Computed values

According to r2SCAN, YPaRh$_{2}$ in Fm$\bar{3}$m has a largest atomic moment of 0.30 μB, a magnetisation of 0.06 T and a size of the spin polarisation at Fermi level of 27 %.